{"formula": "ScPt2In2", "sg": "P-3m1", "xc": "r2SCAN", "density ρ [g cm⁻³]": 11.02, "signed distance to the hull of all other phases (positive above) [meV/atom]": -15, "atomization energy per atom [eV per atom]": 4.95, "D(E_F) [per eV per atom]": 0.27}